| Compound | Space group | Case | Method | Bader charge on V [e] | V magnetic moment [μ_B] | Trace of the relaxation volume tensor [Å³] | Shortest vanadium-carbon distance [angstrom] | Shortest vanadium-tungsten distance [angstrom] |
|---|---|---|---|---|---|---|---|---|
| WC | P-6m2 | vanadium at the tungsten position | r2SCAN | 1.45 | 0 | -2.2 | 2.19 | 2.81 |